At the CCSD(T)//ωB97X-D3(BJ) level, the unimolecular decomposition of W(O)H2(g) to WH2(g) and O(g) (remark: not checked against measurements; some of this molecule's thresholds have a large triples correction) shows a bond dissociation energy at 0 K of 7.67 eV. At the PBE0-D3(BJ)//ωB97X-D3(BJ) level, the gas-phase dissociation Mo(CO)(CNMe) → Mo(CO) + CNMe (CNMe: methyl isocyanide) (remark: not checked against measurements; a ground state's spin is unsure) shows a bond dissociation energy at 0 K of 1.86 eV. According to PBE0-D3(BJ)//ωB97X-D3(BJ), the gas-phase dissociation LaCl3(NHMe2) → LaCl2(NHMe2) + Cl (remark: not checked against measurements) has a bond dissociation energy at 0 K of 5.58 eV. According to PBE0-D3(BJ)//ωB97X-D3(BJ), the unimolecular decomposition of MoF5(SH)(g) to MoF4(SH)(g) and F(g) (remark: not checked against measurements) has a bond dissociation energy at 0 K of 2.93 eV. According to B2GP-PLYP-D3(BJ)//ωB97X-D3(BJ), the unimolecular decomposition of SnF(NH2)(g) to Sn(NH2)(g) and F(g) (remark: not checked against measurements) has a bond dissociation energy at 0 K of 5.21 eV. At the ωB97M-V//ωB97X-D3(BJ) level, the unimolecular decomposition of FeOF(g) to FeF(g) and O(g) (remark: not checked against measurements; unsure, as CCSD(T) disagrees; a ground state's spin is unsure) shows a bond dissociation energy at 0 K of 4.24 eV. At the r2SCAN-D4//ωB97X-D3(BJ) level, the gas-phase dissociation Mg(NH2)(NEtMe) → Mg(NH2) + NEtMe (remark: not checked against measurements) shows a bond dissociation energy at 0 K of 2.68 eV. According to PBE0-D3(BJ)//ωB97X-D3(BJ), the gas-phase dissociation tBuCl → CH3CCl(CH2)CH3 + H (parent molecule: tert-butyl chloride) (remark: not checked against measurements) has a bond dissociation energy at 0 K of 4.14 eV. At the ωB97M-V//ωB97X-D3(BJ) level, the unimolecular decomposition of GeHI2(g) to GeI2(g) and H(g) (remark: not checked against measurements) shows a bond dissociation energy at 0 K of 1.47 eV. At the PBE0-D3(BJ)//ωB97X-D3(BJ) level, the gas-phase dissociation Mo(NtBu) → Mo + NtBu (remark: not checked against measurements; a ground state's spin is unsure) shows a bond dissociation energy at 0 K of 2.97 eV. At the PBE0-D3(BJ)//ωB97X-D3(BJ) level, the gas-phase dissociation MoO2Cl(OH) → MoO2(OH) + Cl (remark: not checked against measurements) shows a bond dissociation energy at 0 K of 4.27 eV. According to ωB97M-V//ωB97X-D3(BJ), the unimolecular decomposition of SiCl3(OCH2CF3)(g) to SiCl2(OCH2CF3)(g) and Cl(g) (remark: not checked against measurements) has a bond dissociation energy at 0 K of 4.85 eV. According to PBE0-D3(BJ)//ωB97X-D3(BJ), the gas-phase dissociation GaMe2Cl → GaMe2 + Cl (remark: not checked against measurements) has a bond dissociation energy at 0 K of 4.66 eV. According to PBE0-D3(BJ)//ωB97X-D3(BJ), the gas-phase dissociation Hf(CH2tBu)Cl3 → Hf(CH2tBu)Cl2 + Cl (remark: not checked against measurements) has a bond dissociation energy at 0 K of 5.34 eV. According to ωB97M-V//ωB97X-D3(BJ), the gas-phase dissociation Co(NMe2) → Co + NMe2 (remark: not checked against measurements; a ground state's spin is unsure; spin-contaminated) has a bond dissociation energy at 0 K of 2.42 eV. At the B2GP-PLYP-D3(BJ)//ωB97X-D3(BJ) level, the gas-phase dissociation GeCl(OEt) → Ge(OEt) + Cl (remark: not checked against measurements) shows a bond dissociation energy at 0 K of 4.28 eV. According to r2SCAN-D4//ωB97X-D3(BJ), the gas-phase dissociation C5F12 → n-C3F7 + C2F5 (parent molecule: perfluoropentane) (remark: not checked against measurements) has a bond dissociation energy at 0 K of 3.31 eV. According to B2GP-PLYP-D3(BJ)//ωB97X-D3(BJ), the gas-phase dissociation RuCl2Br → RuClBr + Cl (remark: not checked against measurements) has a bond dissociation energy at 0 K of 2.53 eV. At the PBE0-D3(BJ)//ωB97X-D3(BJ) level, the gas-phase dissociation GaCl2(OiPr) → GaCl2 + OiPr (remark: not checked against measurements) shows a bond dissociation energy at 0 K of 3.53 eV. At the r2SCAN-D4//ωB97X-D3(BJ) level, the gas-phase dissociation tBu-dad → (CH3)3CNCHCHNC(CH2)(CH3)2 + H (parent molecule: 1,4-di-tert-butyl-1,4-diazabutadiene) (remark: not checked against measurements) shows a bond dissociation energy at 0 K of 4.11 eV. At the PBE0-D3(BJ)//ωB97X-D3(BJ) level, the gas-phase dissociation ZnEt(iPr) → Zn(iPr) + C2H5 (remark: not checked against measurements) shows a bond dissociation energy at 0 K of 2.58 eV. At the ωB97M-V//ωB97X-D3(BJ) level, the gas-phase dissociation Ti(NHMe)(OMe)3 → Ti(NHMe)(OMe)2 + OCH3 (remark: not checked against measurements) shows a bond dissociation energy at 0 K of 3.89 eV. According to r2SCAN-D4//ωB97X-D3(BJ), the gas-phase dissociation Mo(PhEt)(CO)2 → Mo(CO)2 + PhEt (PhEt: ethylbenzene) (remark: not checked against measurements; a ground state's spin is unsure) has a bond dissociation energy at 0 K of 2.93 eV. According to CCSD(T)//ωB97X-D3(BJ), the unimolecular decomposition of Ti(O)H2(g) to Ti(O)H(g) and H(g) (remark: not checked against measurements; some of this molecule's thresholds have a large triples correction) has a bond dissociation energy at 0 K of 2.83 eV.